formula & symmetry & case & method & remark & result \\
\hline
La3AgSb2Te2 & Cc & - & HSE & - & computed E$_g$ 0.5 eV \\
Sr3SnI2 & C2/m & - & r²SCAN+rVV10 & - & total magnetic moment per atom 0.0 μB/atom \\
(0001)-oriented rhombohedral La$_{24}$Cu$_{21}$Sb$_{32}$ surface & R3 & - & r²SCAN & perhaps lowered by a distortion & surface energy γ 1.0 J m-2 \\
tetragonal Mg$_5$Bi$_2$Te$_2$ & P$\bar{4}$m2 & - & r²SCAN+rVV10 & - & total magnetic moment per atom 0.0 μB/atom \\
tetragonal ZrCuGe & I4/mmm & - & r²SCAN & - & total magnetic moment per atom 0.0 μB/atom \\
tetragonal Tc$_9$Al$_{10}$Ge$_8$ & I4mm & - & r²SCAN & - & total magnetic moment per atom 0.0 μB/atom \\
NaCl-type ScBi & - & - & r²SCAN+rVV10 & - & volumetric mass density 7.88 g/cm^3; decomposition energy (negative if stable) 6 meV atom⁻¹; cohesive energy 4.24 eV per atom; DOS at the Fermi level 0.16 per eV per atom \\
(01$\bar{1}$2)-oriented rhombohedral Lu$_{21}$In$_6$HfN$_{28}$ surface & R$\bar{3}$ & - & r²SCAN & - & work function 3.1 eV \\
trigonal Sr$_2$NdN$_2$Cl & P$\bar{3}$m1 & - & vdW-DF-cx & - & formation enthalpy -1.6 eV per atom \\
tetragonal NaLaOTe & P4/nmm & - & r²SCAN+rVV10 & - & total magnetic moment per atom 0.0 μB/atom \\
(130)-oriented orthorhombic ScNi$_4$Si surface & Cccm & NM calculation & r²SCAN & - & surface energy γ 2.1 J m-2 \\
orthorhombic HfNiAl & Imma & - & r²SCAN & - & volumetric mass density 9.71 g/cm^3; decomposition energy (negative if stable) 95 meV atom⁻¹; cohesive energy 5.45 eV per atom; DOS at the Fermi level 0.69 per eV per atom \\
trigonal YScCu$_2$Zn$_2$P$_4$ & P3m1 & - & r²SCAN & - & volumetric mass density 5.05 g/cm^3; decomposition energy (negative if stable) 4 meV atom⁻¹; cohesive energy 4.11 eV per atom \\
trigonal Ag$_2$MnTeO$_6$ & P$\bar{3}$1c & - & r²SCAN+U & - & bulk modulus 116 GPa \\
Lu2Se3 & P-1 & - & r²SCAN & - & G 32 GPa; Young's modulus 80 GPa \\
triclinic Li$_2$Y$_{14}$IrO$_{14}$I$_{19}$ & P$\bar{1}$ & - & r²SCAN & - & mean atomic volume 26 Å3/atom \\
tetragonal Ca$_2$RuN$_2$ & I4/mmm & - & r²SCAN & - & mean atomic volume 16 Å3/atom \\
tetragonal KBaMgMn$_2$As$_3$ & P4/nmm & - & r²SCAN+rVV10 & - & volumetric mass density 4.59 g/cm^3; decomposition energy (negative if stable) 30 meV atom⁻¹; cohesive energy 3.55 eV per atom \\
Ti2WOs3 & P-3m1 & - & r²SCAN & - & formation enthalpy -0.4 eV per atom \\
K3ScBr6 & C2/c & - & r²SCAN+rVV10 & - & G 7 GPa; Young's modulus 18 GPa \\
cubic Ni$_3$CoO$_4$ & Pm$\bar{3}$m & - & r²SCAN+U & - & total magnetic moment per atom 0.0 μB/atom \\
Cs3GaNb4W4O24 & P1 & - & r²SCAN+U & - & computed E$_g$ 2.6 eV \\
monoclinic CdP$_2$H & P2/c & - & DD-r²SCANH with spin-orbit coupling & - & E$_g$^dir − E$_g$ (DD-r2SCANH) 0.18 eV \\
BaIr4Sb12 & Im-3 & (301) surface & r²SCAN & - & surface energy γ 0.8 J m-2 \\
(001)-oriented orthorhombic SrYPt$_2$ surface & Pmmn & - & r²SCAN & - & surface energy γ 0.4 J m-2 \\
monoclinic La$_2$Th$_6$PaS$_{10}$ & C2/m & - & r²SCAN & - & G 38 GPa; Young's modulus 101 GPa \\
tetragonal ordered Cd$_{0.5}$Zn$_{0.5}$SnAs$_2$ & I$\bar{4}$ & - & G0W0 from r²SCAN (with r²SCAN's spin-orbit coupling added) & - & minimum vertical band gap from one-shot GW with spin-orbit coupling 0.29 eV; computed E$_g$,dir − E$_g$ (G0W0+SOC) 0.00 eV \\
(112)-oriented tetragonal Rh$_2$HfIn surface & I4/mmm & - & r²SCAN & - & surface energy γ 1.6 J m-2 \\
CsZr2As3 & P-3m1 & - & r²SCAN & - & computed E$_g$ 0.0 eV \\
(111)-oriented double perovskite Ba$_2$SmSbO$_6$ surface & - & - & r²SCAN & - & surface energy γ 1.5 J m-2 \\
CsCaIBr2 & I4/mcm & - & r²SCAN0 & - & mean atomic volume 39 Å3/atom \\
rhombohedral ordered In$_{0.2}$Ga$_{0.8}$Sb & R3m & - & HSE & - & computed direct band gap 0.44 eV; computed E$_{gap}$ with SO coupling 0.18 eV \\